Calculated properties

transition-state theory on optB88-vdW//r2SCAN+rVV10 predicts that the reaction O-[C5H13O2Si]* + MoO2Cl2 → O-MoO2Cl* + [C5H13O2Si]Cl* at a full inhibitor layer of trimethoxy(propyl)silane (bound by Si(nPr)(OMe)3 + H* → SiC5H13O2* + CH4O; 2.5 per nm²), less one molecule per cell, on amorphous HfO2 with 6.7 OH per nm² (1.19 nm² cell, gas at 10 Pa) (remark: not checked against measurements; one patch of a glass that a learned potential made; the product can fall back, so it assumes a further step that takes 1 s; with estimated vibrations) has a log10 of the net turnover frequency in s⁻¹ at 250 °C, neglecting competing reactions of -8.2, a log10 of the net turnover frequency in s⁻¹ at 400 °C, neglecting competing reactions of -7.9 and a log10 of the net turnover frequency in s⁻¹ at 550 °C, neglecting competing reactions of -8.9.
r2SCAN+rVV10 predicts that NMe3 adsorbed on bare Co(0001) (molecularly adsorbed at 1.19 per nm²) has a Bader charge on the adsorbate (net, positive for electron loss) of 0.03 e, a work function change upon adsorption of -1.32 eV and a size of the Hirshfeld-partitioned spin moment on the adsorbed species of 0.07 μ_B.
optB88-vdW//r2SCAN+rVV10 predicts that the reaction HfCp2Cl2 → Hf(C5H5)Cl2* + C5H5* (HfCp2Cl2 = dichlorobis(cyclopentadienyl)hafnium) on bare TiN(100) slab (in-plane cell area 1.16 nm²) (remark: r2SCAN+rVV10 missed its lab check on barriers; the path was followed in a higher electronic state) has an activation barrier relative to the adsorbed state of 1.06 eV and a transition-state energy referenced to the reactants at infinite separation of -0.18 eV.
PBE0-D3(BJ) on r2SCAN+rVV10 geometries predicts that the reaction P-O + H2 → P-H + H-O of one molecule with one P-O bond in B- and P-doped silica glass with B:P:Si = 3:2:14 (simulated as Si₂₈B₆P₄O₇₅) (P–O scission at a site chosen as representative, 1.56 Å bond, target P bound to 4 O, leaving-group O shared by 1 P and 1 Si with a bridging angle of 143°) (remark: the glass is a bond-switching model) has a calculated zone-centre energy gap of the cell prior to the molecule's arrival of 7.73 eV, a calculated band gap E_g of the simulation cell (Γ point, pre-reactive complex) of 7.82 eV and a calculated Γ-point band gap of the product supercell of 7.80 eV.
r²SCAN gives wurtzite GaN with Zn on 4.17% of the cation sites and Sn on 4.17% of the cation sites (stress-free, one quasi-random Ga44Zn2Sn2N48 cell) (remark: not checked against measurements) a lattice constant a of 3.200 Å and a unit-cell dimension along the c axis of 5.209 Å.
HSE06 on r2SCAN+rVV10 geometries gives the antipolar Pbca phase of Hf₀.₅Zr₀.₅O₂ with 3.12% of the cations replaced by Y, another 3.12% by Ga and 1.56% of the O atoms removed for charge compensation (fully relaxed Hf₁₅Zr₁₅YGaO₆₃ supercell, one special quasi-random structure) (remark: not checked against measurements) a total energy difference with respect to the polar Pca2_1 polymorph of -8.3 meV per formula unit.
r2SCAN+rVV10 gives SiMe3(OMe) adsorbed on bare NiSi(010), in the setting Pnma, whose b is the shortest axis (molecularly adsorbed at 0.89 per nm²) (remark: the thin slab distorts; the surface is metastable, as it has a lower form) a shortest interfacial O-Si bond, adsorbate O to substrate Si of 1.90 Å, a largest Si-O bond length change upon adsorption of 0.101 Å, a largest C-O bond length change upon adsorption of 0.051 Å and a largest Si-C bond length change upon adsorption of -0.018 Å.
scalar-relativistic LDA gives a pair of neutral Na and Sr atoms in vacuum (lowest potential curve found, separated-atom asymptote set to zero) (remark: not checked against measurements) an interaction energy ΔE_int at 0.5 Å of 874.8 eV, an interaction energy ΔE_int at 0.6 Å of 506.2 eV, an interaction energy ΔE_int at 0.7 Å of 296.6 eV, an interaction energy ΔE_int at 0.8 Å of 183.0 eV, an interaction energy ΔE_int at 0.9 Å of 119.3 eV and an interaction energy ΔE_int at 1 Å of 81.56 eV.
LDA on r2SCAN+rVV10 geometries predicts that an isolated Al₂O₃(100) slab of 6 cation layers built from the θ phase (C2/m) (2×1 slab supercell, top and bottom each binding 3 HF per 33 Å² cell, (hkl) in the 11.8 × 2.9 × 5.6 Å setting) (remark: not checked against measurements; some molecules are loosely bound and turn easily; sensitive to the arrangement of H) has a magnitude of the vacuum-level offset between the two faces of 0.00 eV.
a collision-limit estimate on ωB97M-V//PBE0-D3(BJ) gives the gas-phase reaction ReCl2 → ReCl + Cl (remark: not checked against measurements; a ground state's spin is unsure) a log10 of an upper bound on the high-pressure rate constant in s⁻¹ at 200 °C of -32.0, a log10 of an upper bound on the high-pressure rate constant in s⁻¹ at 300 °C of -23.5 and a log10 of an upper bound on the high-pressure rate constant in s⁻¹ at 400 °C of -17.5.
r2SCAN+rVV10 gives an m-ZrO₂ (-111) slab in vacuum (P21/c, 6 cation layers) (bare, doped with 1 La for Zr and 1 interstitial H per 44 Å² cell, dopants in the second cation layer) (remark: not checked against measurements; the k-mesh can miss a band edge) an ionisation potential of the dopant-side surface of 7.07 eV, an IE (face away from the dopants) of 6.46 eV, an E_vac − E_CBM at the surface near the dopants of 3.55 eV, a χ (surface far from the dopants) of 2.94 eV and a calculated bandgap (counting any surface states) of 3.5 eV.
PBE0-D3(BJ)/SMD//B3LYP-D4 predicts that the wet-etch reaction in which aqueous OH⁻ breaks the Ge-Ge bond of germanium modeled as a GeH(GeH₃)(OH)-GeH₃ cluster (explicit solvation by 3 further H2O, 1 mol dm⁻³ etchant, by an associative mechanism) (remark: this method missed its lab check; ωB97M-V's barriers for Ge and SiGe are far above those from measured etch rates) has a largest free energy barrier at 25 °C measured from the reactants or any preceding minimum of 76.5 kJ/mol and a log10 of the reaction rate per bond in 1/s from the Eyring equation at 25 °C with 1 M etchant of -0.6.
ωB97X-D3(BJ) gives gaseous SeO⁻ (doublet, anion of: selenium monoxide) a distance between Se and O of 1.714 Å.
rev-vdW-DF2 gives the loss of one H atom from adsorbed CH₃OH to the Al/Ni-terminated NiAl(110) surface, leaving CH₃O* and H* (remark: this method missed its lab check) an E_a from the adsorbed reactant of 0.53 eV and an apparent activation barrier, referenced to the gas-phase reactant of -0.18 eV.
a collision-limit estimate on CCSD(T)//PBE0-D3(BJ) predicts that the gas-phase reaction Mo(CO)5(PH3) → Mo(CO)5 + PH3 (remark: not checked against measurements) has a log10 of an upper bound on the high-pressure rate constant in s⁻¹ at 200 °C of 0.7, a log10 of an upper bound on the high-pressure rate constant in s⁻¹ at 300 °C of 3.5 and a log10 of an upper bound on the high-pressure rate constant in s⁻¹ at 400 °C of 5.4.
RPBE on r2SCAN geometries predicts that Al on Ir's site at the top of the slip by 1/6[11-2] on (111) in Ir (Fm-3m) (remark: not checked against measurements) has a segregation energy at the site closest to the fault plane (negative = bound) of -0.088 eV and an E_seg at the most stable site near the fault, negative for binding of -0.083 eV.